Within SevenNet-0 (machine-learned potential), an iridium-on-platinum substitution ($\mathrm{Ir_{Pt}}$) (7-fold site) in hexagonal SrPt$_3$Si$_2$ (space group P6$_3$/mmc, No. 194) (1 out of 18) is found to have a substitution energy of 0.39 eV.